* amorphous HfOF2, reaction Hf* + 4 F* + 4 Hacac(g) → Hf vacancy + Hf(acac)4(g) + 4 HF(g) at a top Hf atom (originally bonded to 6 F), lateral cell area of 1.39 nm²: HSE06-D3(BJ)//r2SCAN+rVV10 (remark: r2SCAN+rVV10 missed its lab check on which materials etch; one site of one small amorphous model) overall reaction energy per atom removed 2.60 eV
* V_O + N near the interface of a-Al2O3 on a-InGaZnO4, d_int = 1.5 Å (in a-InGaZnO4, from interface #1): TASK (remark: one site in one model; the glass itself may hold the carrier; the passivant doesn't stay bonded at the defect; the defect moves or rebonds away from this site; a nearby site is lower; a lower state of another sort isn't counted; includes a wider rearrangement of the stack; its depth differs with its charge; the same calculation in HSE06 missed its lab check) transition level above valence band of amorphous InGaZnO4 (+5/+4) 0.47 eV
* tetragonal GeO2, migration of the S interstitial, path: the lowest for long-range travel along one line, charge 0: DFT (PBEsol) (remark: a rival form or path lies close; not checked against measurements) lowest principal value of the saddle's elastic dipole less the ground state's orientation average (positive if it expands the crystal) -6.8 eV, middle principal value of the saddle's elastic dipole less the ground state's orientation average (positive if it expands the crystal) -3.1 eV, highest principal value of the saddle's elastic dipole less the ground state's orientation average (positive if it expands the crystal) 8.0 eV
* a-As2Se3, reaction As-As + HF → As-F + H-As of one molecule with one As-As bond, scissile homonuclear As–As bond of 2.55 Å, picked for low TS energy, attacked As bound to 2 Se and 1 As, leaving As bound to 2 Se and 1 As at angles of 101° and 103° to the bond: PBE0-D3(BJ) on r2SCAN+rVV10 geometries (remark: not checked against measurements; a learned potential made the glass) energy of the molecule beside the bond before it reacts (relative to the free gas and the empty glass) -0.43 eV
* CH3OH* dissociation to CH3* + OH* on Ir(111) with 1.9 acac/nm² preadsorbed, 1.61 nm² cell, acac: acetylacetonate: optB88-vdW//rev-vdW-DF2 (remark: not checked against measurements) reaction energy (each species adsorbed separately) -0.14 eV
* inward transport of hydrogen atoms at the (111)-oriented palladium surface, H_ads → H_sub for the weakest-bound of 6 adatoms per cell (10.1 atoms nm⁻²), minimum-energy sites, subsurface site taken within the first 2.15 Å, coadsorbates staying on the surface: RPBE on rescaled rev-vdW-DF2 geometries (remark: not checked against measurements) overall barrier (without zero-point energy) 0.35 eV
* Ti(CH3)Cl3 adsorbed on Si-terminated C54-TiSi2(111) precovered with 8.8 Si per nm², 1.36 nm² cell: rev-vdW-DF2 (remark: this method missed its lab check on clean surfaces; an adsorbed state may be short-lived) change in adsorption energy from the clean surface (positive if weaker) 0.62 eV
* non-crystalline In–Ga–Zn oxide with [In]:[Ga]:[Zn] = 3:2:1, In atom (neighbours O at 2.04, 2.10, 2.21, 2.21 and 2.27 Å; nearest metal Ga at 3.01 Å), defect-free, melt-quenched sample 7: HSE06 ΔSCF on r2SCAN geometries (remark: not checked against measurements; a learned potential made the glass) core-level In 3d binding-energy shift (relative to its element's mean in the defect-free film) 0.49 eV
* single P adatom on monolayer WS2: rev-vdW-DF2 (remark: the same calculation in r2SCAN+rVV10 missed its lab check on barriers; the search for paths was incomplete; a saddle lies slightly off the traced path; assumes that the spin changes freely along the path) hopping diffusion barrier in the easiest direction 0.508 eV
* amorphous In-Ga-Zn oxide (In:Ga:Zn = 1:1:4), O atom (bonded to 4 Zn; 3.53 Å from the defect) at an O vacancy (charge +2; the missing O was bonded to 4 Zn; nearest metals Zn at 1.9 Å, Zn at 2.0 Å, Zn at 2.2 Å, Zn at 2.5 Å and Zn at 3.4 Å): DFT (r2SCAN) (remark: not checked against measurements; a learned potential made the glass; includes a lasting rearrangement of the glass; without the cell's charged background, about 0.2 eV higher per unit of positive charge; with the core hole its sign may differ) initial-state O 1s binding-energy shift (relative to its element's mean in the defect-free film) -0.03 eV, initial-state O 1s binding-energy shift (relative to the same atom without the defect) -0.09 eV
* 2H-MoTe2 (space group P63/mmc), Cd on Mo's site, in the growth that favours it most, with chemical potentials relative to the elements of -1.03 eV for Cd and -0.92 eV for Mo: r2SCAN+rVV10 with HSE06 band edges (remark: not converged with the cell's size; not checked against measurements) formation energy with Fermi level at valence band top (charge +2) 3.00 eV
* Ni3Al (space group Pm-3m), I migration by the interstitial mechanism, at rest I takes a site of Al and pushes that atom out: RPBE on rescaled r2SCAN geometries (remark: not checked against measurements; run without spin, though r2SCAN would give the crystal moments; the lowest interstitial has a host atom off its site, which may take a high barrier to reach; in the undisturbed crystal it would dissolve less, bind to vacancies much more strongly and perhaps move faster; the small cell strains the interstitial, raising its energy; the small cell strains the saddle, raising its energy; reaching this path from the most stable site may cost more) migration barrier for diffusion in three dimensions (without zero-point energy) 1.17 eV, migration barrier for diffusion in three dimensions (with zero-point energy from r2SCAN) 1.16 eV